- Sr2Pt4Sb3As (P-4m2): DFT-r2SCAN nearest neighbours (Pt–As) 2.63 Å, nearest neighbours (Pt–Sb) 2.63 Å, nearest neighbours (Sr–Pt) 3.49 Å
- ScP (P63/mmc): DFT-r2SCAN nearest neighbours (Sc–P) 2.65 Å
- LaMgZn10 (Pmmm): DFT-r2SCAN nearest neighbours (Zn–Zn) 2.54 Å, nearest neighbours (Mg–Zn) 2.80 Å, nearest neighbours (La–Zn) 3.17 Å
- K2VSe2S (P-1): r2SCAN+rVV10 nearest neighbours (V–S) 2.22 Å, nearest neighbours (V–Se) 2.27 Å, nearest neighbours (K–S) 3.24 Å